When the (111) facet of CdTiO3 (cadmium titanium oxide) [Pna21] is calculated with r2SCAN meta-GGA, the E_surf is 1.24 J m⁻².

We ran r2SCAN meta-GGA on the (021) facet of gadolinium yttrium gallium oxide Gd24YGa7O48 [Cm] and found that its E_surf is 1.02 J m⁻².

When the (11-22) facet of potassium hafnium oxide K4Hf5O12 [P-3m1] is calculated with r²SCAN+rVV10, the E_surf is 1.27 J m⁻².

When the (01-1) facet of magnesium gold titanium oxide Mg4AuTi5O16 [P1] is calculated with r2SCAN meta-GGA, the E_surf is 1.10 J m⁻².